First-principles data

CsAuSe3 (C2/c), (001) surface, 3.5 Å film | PBEsol | VBM depth below vacuum: 4.96 eV
ordered In0.5Al0.5N(100) (Pna21), 8.6 Å film | LDA | VBM depth below vacuum: 5.62 eV
Li2PtBr6 (lithium platinum bromide) (P-31m), ultrathin sheet, 2 layers | rVV10 | VBM depth below vacuum: 6.99 eV
GeO (Pmn21), sheet, 1 layer | r2SCAN+rVV10 | VBM depth below vacuum: 6.15 eV
BaScIrO6 (P312), (11-20) surface, 10.6 Å film | r2SCAN+rVV10 | VBM depth below vacuum: 5.74 eV
Na3LaCl6 (sodium lanthanum chloride) (R-3), (11-20) face, 14.0 Å film | r2SCAN+D3(BJ) | VBM depth below vacuum: 7.19 eV
Sc2CSe(11-20) (R3m), 5.6 Å film | PBEsol | VBM depth below vacuum: 3.56 eV
InAlPAs (Pmn21), (100) surface, 10.2 Å film | r2SCAN | VBM depth below vacuum: 5.59 eV
In2SnS (indium tin sulfide) (I-42d), (110) face, 6.6 Å film | HSE03+SOC | VBM depth below vacuum: 4.59 eV
Bi2SbGaTe6 (Pm), ultrathin sheet, 1 layer | HSEsol (remark: doubtful: this k-mesh is coarse for a metal) | VBM depth below vacuum: 5.37 eV
K6O2Se(11-20) (P-31m), 3.4 Å film | HISS+SOC | VBM depth below vacuum: 3.00 eV
CdS (cadmium sulfide) (P42/mnm), (101) face, 10.7 Å film | HSE06 | VBM depth below vacuum: 6.58 eV; vs lab value: CdS (phase not stated): ionisation energy 7.26 eV (photothreshold)